Computed values

vacancy-compensated Al-doped HfO2 in the antipolar Pbca structure, 12.5% Al on cation sites, 3.12% V_O on O sites, 0 GPa, Hf28Al4O62 quasirandom supercell, single configuration by DFT-PBEsol (remark: not checked against measurements; a more distorted form of the stress-free polar phase is lower) → energy relative to the polar orthorhombic Pca2_1 phase -2.7 meV per formula unit
dissociation of adsorbed CH2C(O)N into adsorbed CH2CN and O on Cu(111) by rev-vdW-DF2 → C–O distance in the transition state, breaking bond 1.89 Å, TS imaginary mode frequency with a frozen slab (absolute value) 354 cm^-1, net adsorbate charge at the transition state from Bader analysis -1.40 e, ZPE correction to the forward barrier -0.08 eV
AsH3 on an initially clean (111) surface of Cu2O, not dissociated, surface concentration 0.81E14 cm-2 by r2SCAN+rVV10 (remark: distant slab atoms move, so it may depend on the cell's size; the surface is metastable, as it has a lower form) → total Bader charge summed over the adsorbate atoms, net of nuclear charge 0.22 e, vacuum level shift ΔE_vac due to adsorption -0.76 eV
bare Pt(111), reaction Ru(tmm)(CO)3 → Ru(tmm)(CO)2* + CO* (Ru(tmm)(CO)3 = tricarbonyl(trimethylenemethane)ruthenium) at a full inhibitor layer of acetylacetone (enol) (bound by Hacac → C5H7O2* + ½ H2; 2.4 per nm²), 1.67 nm² cell by optB88-vdW//r2SCAN+rVV10 (remark: not checked against measurements; a higher saddle may lie on the way; from a constrained structure, not a true saddle) → apparent barrier (transition state vs. separated reactants) 2.16 eV, ΔE‡ (from the adsorbed state) 2.95 eV, shift of the transition-state energy by the inhibitor, inhibited less uninhibited surface, each at its best site 5.19 eV
gas-phase dissociative ionization e⁻ + BH(NMe2) → B(NMe2)⁺ + H + 2 e⁻ by r2SCAN-D4//ωB97X-D3(BJ) (remark: not checked against measurements) → reaction threshold energy from thermochemistry at 0 K 11.29 eV
gaseous Mn(CO)3⁻, triplet, anion of: tricarbonylmanganese by B2GP-PLYP-D3(BJ)//ωB97X-D3(BJ) (remark: a ground state's spin is unsure) → electronic spin-state splitting E_quintet − E_triplet 0.36 eV
Ti-doped monoclinic HfO2 (P21/c) with 6.25% of cation sites substituted, on a (111) polar-phase template at -1% epitaxial strain, in its own energetically favored orientation, one Hf30Ti2O64 quasirandom configuration by r2SCAN+rVV10 (remark: the monoclinic phase is strongly distorted) → volumetric mass density 9.808 g/cm3, effective polar phonon frequency 300 cm^-1
gas-phase dissociation SeCl(NEtMe)⁻ (in loosely held pieces) → SeCl⁻ + NEtMe by ωB97M-V//ωB97X-D3(BJ) (remark: not checked against measurements) → ΔE of dissociation at 0 K 1.57 eV